Within DFT-PBEsol, GeSi3 in P-4m2 is found to have a volume per atom of 21 A^3/atom.